Computed values

monoclinic Rh2Ni2Cu3 (C2/m) / BEEF-vdW / theoretical bandgap energy 0.00 eV